{"formula": "H-decorated O vacancy near the interface of amorphous HfO₂ on amorphous InGaZnO₄", "case": "depth in a-InGaZnO₄ = 6.3 Å, relative to interface 1", "xc": "HSE", "remark": "one site in one model; the passivant doesn't stay bonded at the defect; its depth differs with its charge", "total spin moment in charge state +1 [μ_B]": 0.00, "nearest-neighbor distance of the H atom, to O, charge state +1 [angstrom]": 1.033, "q_IAO(H), charge state +1 [e]": 0.37}
{"formula": "amorphous In-Ga oxide (In:Ga = 1:5)", "case": "O atom (bonded to 2 In and 1 Ga; 3.35 Å from the defect) at an O vacancy holding one H (charge -1; as H on metal; the missing O was bonded to 1 In and 2 Ga; nearest metals Ga at 1.3 Å, Ga at 1.8 Å, In at 2.4 Å, Ga at 3.1 Å and Ga at 3.6 Å)", "xc": "HSE06 on r2SCAN geometries", "remark": "such values missed their lab check; a learned potential made the glass; the structure isn't a minimum in HSE06; it may ionize in a larger cell; metals trap two of the electrons, and in HSE06 such forms are almost never as stable as charge +1", "¹⁷O quadrupole coupling constant (C_Q) [MHz]": 4.48}
{"formula": "N on O's site in amorphous InGaZnO4 (cooled at 270 K/ps)", "case": "at an O site originally bonded to Ga at 1.87 Å, Ga at 1.92 Å, In at 2.18 Å, Zn at 2.22 Å", "xc": "HSE06 (relaxed in HSE06)", "remark": "a learned potential made the glass; not checked against measurements, and a related check on crystals missed; the RPA puts such levels lower in energy; one site in one model; may include the glass's own relaxation; includes a lasting rearrangement of the glass", "(-/+) charge transition level below the CBM [eV]": 0.78}
{"formula": "AlI₃_ads + CuCl_ads → AlClI₃_ads + Cu_ads on mixed Al/Cu-terminated η2-CuAl(001) (b < c < a)", "xc": "RPBE//rev-vdW-DF2", "remark": "this method puts whole depositions too far uphill", "energy change of the surface reaction, each species adsorbed on its own [eV]": 0.48}
{"formula": "bare monoclinic HfO2(-111)", "case": "N atom (in C2H6N; bonded to 2 C, and to Hf of the surface) of the adsorbed product of the step SiH(NMe2)3 → SiH(NMe2)2* + NMe2*, coverage 0.76 per nm²", "xc": "PBEsol ΔSCF on r2SCAN+rVV10 geometries", "remark": "its lab check passed, but had no case like this; the product may have lower forms", "N 1s binding energy (referenced to the vacuum level of the adsorbate-free surface, calibrated to one measured line) [eV]": 402.39}
{"formula": "Si substitutional at the Se site of freestanding single-layer GaSe", "xc": "r2SCAN+rVV10", "remark": "such values missed their lab check", "(-/0) charge transition level above the VBM [eV]": 1.62, "(-/0) charge transition level below the CBM [eV]": 0.97, "defect level ε(0/-1) with respect to the vacuum level [eV]": -4.46, "(2-/-) charge transition level above the VBM [eV]": 2.68, "(2-/-) charge transition level below the CBM [eV]": -0.09, "defect level ε(-1/-2) with respect to the vacuum level [eV]": -3.40}
{"formula": "β-ZrF₄ (100) facet", "case": "ligand transfer F* + AlCl(CH3)2 → CH3* + AlFCl(CH3), which hands CH3 to a top Zr atom (originally bonded to 6 F; already with 1 CH3 in place of as many F), A = 1.54 nm² per surface cell", "xc": "ωB97M-V//r2SCAN+rVV10", "remark": "not checked against measurements; the product has a lower form", "ΔE (separated reactants → separated products) [eV]": 0.90, "ΔE_des of the gaseous product [eV]": 1.79}
{"formula": "fluorinated hexagonal (wurtzite) ZnO(10-10) with a surface F density of 11.9 nm⁻²", "case": "surface Zn atom (bonded to 2 F and O, and to Cl of the adsorbate; 1.3 Å below the adsorbate-free surface's top heavy atom) beside reacted BCl3 (split into BCl2 (on O) and Cl (on Zn)), adsorbed at an areal density of 0.75/nm²", "xc": "r2SCAN on r2SCAN+rVV10 geometries", "remark": "the surface is metastable, as it has a lower form; other products may be lower", "atoms-in-molecules (AIM) charge on Zn in the ground state [e]": 1.41, "Zn Bader charge (core-hole state, incl. hole charge) [e]": 2.01}
{"formula": "reaction Rh(acac)(cod)* → Rh(cyclo[CH2CH2CHCHCH2CHCHCH])(acac)* + H* on Rh(211)", "case": "acac: acetylacetonate, cod: 1,5-cyclooctadiene", "xc": "harmonic transition-state theory on rev-vdW-DF2", "remark": "this method missed its lab check on barriers; an adsorbate's ring lies on the surface, and has nearly left its metal", "log10 of the reverse rate constant in s⁻¹ at 300 °C, per site at unit coverages": 2.0}
{"formula": "trigonal Pt-Al compound Pt₂Al₃", "sg": "P-3m1, no. 164", "case": "freestanding [10-10]-oriented nanowire, 0.65 nm in diameter,, 15-atom Al₉Pt₆ repeat unit", "xc": "r²SCAN", "remark": "partly reconstructed from the ideal cut", "electronic density of states at the Fermi energy, N(EF) [states/(eV atom)]": 0.506}
{"formula": "orthorhombic Si₂CN₄", "sg": "Aea2, no. 41", "case": "Pt in an interstitial position", "xc": "r2SCAN with HSE06 band edges", "remark": "a lower state may be missing", "ZPL position for hole capture by a center of charge -2 [eV]": 3.59, "Franck–Condon shift for hole capture at charge -2 [eV]": 0.82, "mean energy of the phonons coupled to hole capture by a centre of charge -2 [meV]": 96, "ΔEb (classical, nonradiative hole capture, q = -2) [eV]": 2.35, "emission FWHM at 300 K for hole capture in charge state -2 [eV]": 0.68}
{"formula": "w-AlN", "case": "complex formed by an O-on-N substitution and a Ge-on-Al substitution, charge +1, spin 1/2, about Cs symmetry, nucleus: Al with 1 O at 1.84 Å and 3 N at 1.86 to 1.89 Å, 3.3 Å from the atom with the most spin", "xc": "PBEsol on HSE06 geometries", "remark": "this charge is never the stable one", "²⁷Al CQ [MHz]": 10.0, "spin-up minus spin-down electron count in the atom's Voronoi cell [electrons]": 0.003}
{"formula": "(2×1) Si(001) with H termination everywhere else", "case": "band of the Si-H stretch of SiH3 bonded to C (2 modes per cell) at the reacting site after the step Si2H6(g) → SiH3* + SiH3* (at the two atoms of one dimer (bare Si and bare C)), A_cell = 2.4 nm²", "xc": "GGA-PBEsol", "remark": "the product may have lower forms", "mean harmonic wavenumber weighted by IR intensity [1/cm]": 2115}
{"formula": "hexagonal vanadium nitride (VN)", "sg": "P-6m2, no. 187", "case": "Pt in solid solution, chemical potentials bounded by the elemental phases or spontaneous vacancy formation, competing compounds not considered", "xc": "r²SCAN", "remark": "not checked against measurements", "equilibrium Ea for interstitial diffusion from the ground-state site, V-rich [eV]": 8.78, "equilibrium Ea for interstitial diffusion from the ground-state site, N-rich [eV]": 11.49}
{"formula": "single Cd atom on free-standing monolayer 1H-WS₂ with one S of the top layer substituted by O", "case": "relaxed adsorption geometry, approach from above, periodic sheet of 81 atoms", "xc": "HSE06+rVV10 on r2SCAN+rVV10 geometries", "energy of the highest occupied state referenced to the atom-side vacuum level [eV]": -5.62, "LUMO level, with the atom-side vacuum level as zero [eV]": -3.92}
{"formula": "wurtzite GaN", "case": "complex formed by a Sc-on-Ga substitution and a Ca-on-Ga substitution, charge 0, spin 1/2, about C1 symmetry, nucleus: Ga with 4 N at 1.92 to 1.96 Å, 1.96 Å from the atom with the most spin, the higher in isotropic coupling's size of 2 such", "xc": "HSE", "⁶⁹Ga nuclear quadrupole coupling eQV_zz/h [MHz]": 21.7, "ηQ": 0.26, "spin-up minus spin-down electron count in the atom's Voronoi cell [electrons]": -0.008, "atomic s spin population ρs (PAW sphere) [electrons]": -0.005, "p-orbital spin population in the atom's PAW sphere [electrons]": -0.012, "d-orbital spin population in the atom's PAW sphere [electrons]": 0.008}
{"formula": "cubic Au", "sg": "Fm-3m, no. 225", "case": "freestanding [110]-oriented nanowire, 2.3 nm in diameter,, 69 atoms per unit cell, T = 300 K, transport along the wire axis, projected onto atomic spheres", "xc": "r²SCAN", "relative contribution of under-coordinated atoms to the ballistic conductance [%]": 39.0}
{"formula": "self-trapped holes (a peroxide at charge +2) in amorphous Ga-Zn oxide (Ga:Zn = 1:2)", "case": "within a few Å of an O site at the VBM, originally bonded to Zn (1.94 Å), Zn (1.95 Å), Zn (1.99 Å), Zn (2.04 Å), EF at the CBM, against the perfect film", "xc": "HSE", "remark": "a learned potential made the glass; not checked against measurements, and a related check on crystals missed; a single hole may be bound too weakly; one site in one model", "E_f (q = +1) [eV]": 2.55}
{"formula": "glassy In₂O₃", "case": "O atom (bonded to 4 In; 3.04 Å from the defect) at an O vacancy holding one H (charge +1; as H on metal; the missing O was bonded to 4 In; nearest metals In at 2.1 Å, In at 2.1 Å, In at 2.4 Å, In at 2.5 Å and In at 3.5 Å)", "xc": "HSE06 on r2SCAN geometries", "remark": "such values missed their lab check; a learned potential made the glass", "¹⁷O quadrupole coupling constant (C_Q) [MHz]": 1.37}
{"formula": "single Pt adatom on the Nb(100) surface", "xc": "RPBE", "remark": "the same calculation in r2SCAN+rVV10 missed its lab check on barriers", "lowest-barrier direction's hop activation energy [eV]": 1.100, "adatom–substrate atom exchange barrier [eV]": 1.370}
{"formula": "Mn_Mo substitutional defect at the (103) symmetric [010]-tilt grain boundary in C11b MoSi₂", "case": "area per solute atom of 0.99 nm²", "xc": "RPBE", "remark": "not checked against measurements", "solute-induced change in the work of separation per solute atom in the Rice-Wang model, lowest-energy site on either fracture surface (negative = embrittling) [eV]": -0.78}
{"formula": "gaseous LaH(NMe2)2", "case": "name: bis(dimethylamido)hydridolanthanum", "xc": "ωB97M-V without VV10//ωB97X-D3(BJ)", "dipole moment μ [D]": 2.50}
{"formula": "ZnO with dual cation substitution by Li (16.7%) and Ga (16.7%) in the layered-hexagonal (h-BN-type) phase, layers held planar", "case": "unstressed, disorder represented by a single Zn₃₂Li₈Ga₈O₄₈ quasirandom cell", "xc": "r2SCAN+rVV10", "remark": "not checked against measurements", "relative energy (wurtzite phase = 0) [meV per formula unit]": 72.3}
{"formula": "TiAl3", "sg": "I4/mmm", "case": "P migration by the interstitial mechanism, on the way P takes a site of Al and pushes that atom out, in the slowest direction, within the (001) plane", "xc": "RPBE + harmonic transition-state theory on rescaled r2SCAN geometries and vibrations", "remark": "not checked against measurements; most of the impurity would be trapped at vacancies, so a measured diffusivity would be lower", "common logarithm of the diffusion constant in m² s⁻¹ at 100 °C": -22.1, "common logarithm of the diffusion constant in m² s⁻¹ at 400 °C": -14.9, "common logarithm of the diffusion constant in m² s⁻¹ at 800 °C": -11.5, "apparent activation energy of the diffusion coefficient at 400 °C [eV]": 1.21, "common logarithm of the diffusion frequency factor D₀ in m²/s at 400 °C": -5.8}
{"formula": "hexagonal tantalum nitride (TaN)", "sg": "P-6m2, no. 187", "case": "Hf-on-Ta substitution", "xc": "RPBE on r2SCAN geometries", "remark": "not checked against measurements", "Hf impurity formation energy, referenced to bulk Hf and bulk Ta [eV]": -0.32}
{"formula": "clean monoclinic ZrO₂(-111) slab", "case": "O atom (bonded to C and Si, and to Zr of the surface; one of 3 alike) of intact adsorbed Si(OEt)4, adsorbed at an areal density of 0.75/nm²", "xc": "PBEsol ΔSCF on r2SCAN+rVV10 geometries", "remark": "not checked against measurements", "shift in oxygen 1s binding energy from that of oxygen bonded to carbon and silicon in tetraethoxysilane vapour [eV]": -0.02}
{"formula": "amorphous In-Ga-Zn oxide (In:Ga:Zn = 10:1:1)", "case": "In atom (with a share of the trapped electrons; neighbours O at 2.12, 2.12, 2.23 and 2.23 Å; nearest metal In at 2.88 Å; 3.61 Å from the defect) at an O vacancy (charge 0; the missing O was bonded to 3 In; nearest metals In at 2.1 Å, In at 2.2 Å, In at 2.8 Å, In at 3.6 Å and In at 3.6 Å)", "xc": "HSE06 on r2SCAN geometries", "remark": "such values missed their lab check, which had only other elements; a learned potential made the glass; it may ionize in a larger cell; includes a lasting rearrangement of the glass", "¹¹⁵In nuclear quadrupole coupling constant (C_Q) [MHz]": 253, "asymmetry parameter η of the electric field gradient tensor": 0.57}
{"formula": "Sn single atom on defective free-standing 1H-MoTe₂ monolayer with one missing Mo atom", "case": "adatom binding site, substrate supercell of 62 atoms", "xc": "HSE06+rVV10 on r2SCAN+rVV10 geometries", "energy of the highest occupied state referenced to the atom-side vacuum level [eV]": -5.10, "LUMO level, with the atom-side vacuum level as zero [eV]": -4.36}
{"formula": "cubic C", "sg": "Fd-3m, no. 227", "case": "O substituting for C at the 30° Shockley partial, Burgers vector 1/6⟨112⟩, line along ⟨110⟩, glide plane (111), core structure: glide set, with its core atoms paired along the line, one defect per 10.1 Å of line", "xc": "HSE06 on r2SCAN geometries", "remark": "not checked against measurements", "bulk defect level (+1/0) above Ev [eV]": 2.06, "bulk defect level (0/-1) above Ev [eV]": 4.11, "bulk defect level (-1/-2) above Ev [eV]": 5.13}
{"formula": "adsorbed Ir 3-mer on O-modified Mo(110) (2×1 adlayer, θ = 1/2, threefold-coordinated sites)", "case": "lowest-energy configuration found, surface reaction allowed", "xc": "RPBE", "remark": "the same calculation in r2SCAN+rVV10 missed its lab check; may include a change of the surface itself; it reacts with the surface, and a lower structure may well be missing", "−E_form per atom of the adsorbed cluster, relative to isolated adatoms (positive = stable) [eV]": 0.48}
{"formula": "gas-phase ligand exchange CpNi(allyl) + BCl₃ → CpNiCl + BCl₂CH₂CHCH₂", "xc": "r2SCAN-D4//ωB97X-D3(BJ)", "remark": "not checked against measurements", "transition-state enthalpy relative to the separated reactants at 298 K for the triplet pathway [kJ/mol]": 89.3}
{"formula": "lone W adatom on two epitaxial Re monolayers strained to the in-plane lattice of the underlying Ru(0001)", "xc": "r2SCAN+rVV10", "remark": "not checked against measurements; the added element's arrangement is assumed", "lowest-barrier direction's hop activation energy [eV]": 0.405}